Calculated properties

compound	symmetry	system	method	volume [Å³ per atom]
CdGa4P4Se	R3m	-	MACE-MPA-0 (machine-learned potential)	22.4
CaZrSn$_{2}$O$_{7}$	C2	-	MACE-MPA-0 (machine-learned potential)	15.8
MgGeP$_{2}$O$_{8}$	C2/m	+1% uniaxial deformation along [001]	SevenNet-0+D3(BJ) (machine-learned potential)	10.6
InAlSb2	P3m1	+1.5% biaxial strain in the (11-20) plane	GGA-PBEsol	32.4